Compound; Space group; Theory; Cell volume per atom [Å³ per atom]
HfZr₂N₄; Pnma; r2SCAN meta-GGA; 12.3
Bi₂VTe₅; R3̄m; r2SCAN+rVV10; 31.6
Hf₃Ta₂Al₂Si; Cmcm; r2SCAN meta-GGA; 18.3
Ga₂SiS₅; Cmc2₁; r2SCAN+rVV10; 21.3
Ti₃Mn₂FeN; F4̄3m; r2SCAN meta-GGA; 12.5
Al₂ZrS₅; P2₁/m; r2SCAN+rVV10; 22.0
CuInO; P3; r2SCAN meta-GGA; 13.5
Zn₃Sn₃P₄; P1̄; r2SCAN+rVV10; 23.4
InZr₂TiN₅; Cmcm; r2SCAN meta-GGA; 11.9
CaSnNbN₃; Cc; r2SCAN meta-GGA; 16.9
Ba₃Sr₂La₁₀Al₆Mo₄O₃₅; Immm; r2SCAN meta-GGA; 13.0
HfNbNi₂; Pmmn; r2SCAN meta-GGA; 15.2